Calculated properties

- W2C(101)–NiAl(110) interface: r²SCAN+rVV10 work of interfacial separation per unit area 3.31 J m⁻², W_adh (upper limit 2 × metal surface energy) 3.31 J m⁻², separation between the metal and substrate slabs 1.93 Å
- R-3m RbSmSe2(10-14) on Pnma BaCu2Se2(001): r²SCAN+rVV10 interface separation energy 1.23 J m⁻², d_min (film–substrate) 2.38 Å, potential step due to the interface dipole -1.68 eV
- tetragonal CdZnTe2(100) [zincblende (110)]/perovskite CaSnO3(100): r²SCAN+rVV10 interface separation energy 0.60 J m⁻², d_min (film–substrate) 1.87 Å, potential step due to the interface dipole -0.37 eV
- rhombohedral InSe(0001)/monoclinic As2Te3(100): r²SCAN+rVV10 interface separation energy 0.18 J m⁻², d_min (film–substrate) 3.53 Å, potential step due to the interface dipole 0.05 eV
- fcc Ag(111)/TiSi2(010) (Fddd): r²SCAN+rVV10 interface separation energy 2.27 J m⁻², d_min (film–substrate) 2.51 Å, ΔΦ (Ag relative to TiSi2) 0.05 eV
- bcc W(100)/tetragonal Hf3Ge2(100): r²SCAN+rVV10 interface separation energy 5.09 J m⁻², d_min (film–substrate) 2.64 Å, ΔΦ (W relative to Hf3Ge2) 0.79 eV
- rhombohedral Sb(0001)/α-Ga(100): r²SCAN+rVV10 interface separation energy 0.63 J m⁻², d_min (film–substrate) 2.96 Å, ΔΦ (Sb relative to Ga) 0.02 eV
- orthorhombic Sc2S3(001)/orthorhombic CuSbS2(001): r²SCAN+rVV10 interface separation energy 0.57 J m⁻², d_min (film–substrate) 2.65 Å, potential step due to the interface dipole 0.28 eV
- cubic Mg2Sn(111)/tetragonal InPS4(100): r²SCAN+rVV10 interface separation energy 0.70 J m⁻², d_min (film–substrate) 2.38 Å, potential step due to the interface dipole -2.81 eV
- cubic LaRh2(100)/orthorhombic PtSi(011): r²SCAN+rVV10 interface separation energy 3.41 J m⁻², d_min (film–substrate) 2.28 Å, ΔΦ (LaRh2 relative to PtSi) -1.76 eV
- rhombohedral NaTmS2(10-14)/chalcopyrite CuBS2(110): r²SCAN+rVV10 interface separation energy 0.36 J m⁻², d_min (film–substrate) 2.29 Å, potential step due to the interface dipole -0.25 eV
- tetragonal TiAl3(112)/orthorhombic MgB7(011): r²SCAN+rVV10 (remark: this method failed a lab check: work of separation) interface separation energy 3.08 J m⁻²